Formula	Space group	Method	Remark	E$_{form}$ [eV/atom]
Mg$_2$Zn$_5$O$_7$	#160	LDA	doubtful: it includes the strain energy of another functional's geometry	-2.07
NaAgS	#187	MACE-MPA-0 (machine-learned potential)	-	-0.55
ThCr2Si2-type SrCo$_2$Si$_2$	#139	HSE06	-	-0.32
BaCuP	#187	PBEsol	-	-0.79
YZnGa$_2$Al$_4$	#123	PBEsol	-	-0.20
Cd4Zn2Se3STe2	C2	PBEsol	-	-0.52
NiTa$_2$S$_6$	#136	r2SCAN+rVV10	doubtful: it includes the strain energy of another functional's geometry	-0.90
Al$_2$In$_2$PAsSb$_2$	#42	LDA	-	-0.19
CrRh	P4/mmm	MACE-MPA-0 (machine-learned potential)	-	-0.05
CdGeTeO$_6$	#149	LDA	-	-1.64
SnPb$_3$Se$_2$Te$_2$	#42	r2SCAN	-	-0.50
Ru$_5$Ge	#10	HSE06	-	0.05